alpha-quartz silicon(IV) oxide [P3₂21], Pt on the Si site, charge +1, spin 1/2, about C2 symmetry, nucleus: O with 1 Si at 1.68 Å and 1 Pt at 1.88 Å, 1.88 Å from the atom with the most spin, mean of 2 alike by PBEsol on HSE06 geometries (remark: the ground state is unsure) -> isotropic ¹⁷O hyperfine coupling a -8.56 MHz, axial ¹⁷O hyperfine coupling b (A∥ = a + 2b) -31.2 MHz, quadrupole coupling eQVzz/h of ¹⁷O -9.41 MHz, net spin on the atom (in its Voronoi cell) 0.178 electrons